compound, space group, case, method, remark, result
amorphous In-Ga mixed oxide with a molar In-to-Ga ratio of 3:1, -, "O atom (bonded to 4 In; 2.93 Å from the defect) at an O vacancy holding one H (charge +1; as H on metal; the missing O was bonded to 4 In; nearest metals In at 2.2 Å, In at 2.3 Å, In at 2.3 Å, In at 2.4 Å and In at 3.6 Å)", HSE06 on r2SCAN geometries, such values missed their lab check; a learned potential made the glass, ¹⁷O C_Q -3.40 MHz
the aqueous oxidation of the Si-Si bond of SiH(OSiH3)2-SiH3 (a cluster model of silicon's native oxide) by peracetic acid with HF, -, "3 further explicit waters, etchant at 1 mol/L, its parts already together, multistep oxidation", B3LYP-D4/C-PCM, this method missed its lab check, free energy rise between the two structures that determine the ωB97M-V barrier (25 °C) 81.0 kJ mol⁻¹
W_3 on bare Ge(100)-p(2×2) with tilted (buckled) dimers, -, "minimum-energy geometry found, adsorbate–surface reaction allowed", PBEsol, "the same calculation in r2SCAN+rVV10 missed its lab check; may include a change of the surface itself; an atom lies within the surface; it reacts with the surface, and a lower structure may well be missing", binding energy per atom relative to isolated adatoms (positive = bound) -0.15 eV
a single Co adatom on one layer of pseudomorphic Ru on Ir(111), -, -, transition-state theory on r2SCAN+rVV10, not checked against measurements; the program warned about an electronic state; the added element's arrangement is assumed, single-path hopping rate in the most favourable direction at 25 °C 1.5e+08 s⁻¹; single-path hopping rate in the most favourable direction at 100 °C 1.1e+09 s⁻¹; single-path hopping rate in the most favourable direction at 250 °C 1.1e+10 s⁻¹; single-path hopping rate in the most favourable direction at 400 °C 3.9e+10 s⁻¹
Ru(CH3C(O)CHC(CH2)O)(acac)(CO)2 adsorbed on Al/Ru-terminated RuAl(110), -, acac: acetylacetonate, rev-vdW-DF2, -, "shortest ruthenium-ruthenium bond from adsorbate to surface 2.60 Å; d(Ru_ads–Al_surf), shortest 3.04 Å; d(C_ads–Ru_surf), shortest 1.99 Å; d(O_ads–Al_surf), shortest 1.85 Å; d(O_ads–Ru_surf), shortest 2.19 Å; d(C_ads–Al_surf), shortest 2.54 Å"
beta-gallium oxide, C2/m, "Ca on the Ga site, Ga site with O coordination number 6 and average bond distance 2.00 Å, supercell moment 1 μB for charge 0, 0 μB for charge -1", HSE06, from an extrapolated curve; such values missed their lab check, "reorganisation energy λ for q = 0, starting at the q = -1 equilibrium geometry 0.91 eV; Huang-Rhys parameter for charge state 0, from the relaxed geometry of charge state -1 25"
SnF4(001), -, "reaction Sn(dmae)2* + F* + Hdmae(g) → Sn(dmae)3* + HF(g) (dmae = 2-dimethylaminoethoxide) at a top Sn atom (originally bonded to 6 F), 1.65 nm² cell", HSE06-D3(BJ)//r2SCAN+rVV10, not checked against measurements; a state may be metastable; crowded by its periodic images, ligand uptake energy (negative = exothermic) -0.14 eV
alpha-alumina, -, "Mg–Ca complex (Mg_{Al}–Ca_{Al}), minimum-energy configuration at every charge state", DD-r2SCAN, the supercell may bias an open shell's anisotropy; not checked against measurements, "lowest principal value of the elastic dipole tensor for q = -1, E_F = E_VBM (positive = expansive) 17.6 eV; middle eigenvalue of the elastic dipole tensor, charge state -1, E_F at the valence band maximum (positive for lattice expansion) 30.1 eV; elastic dipole tensor, max. principal value (q = -1, E_F at VBM, > 0 for expansion) 37.1 eV"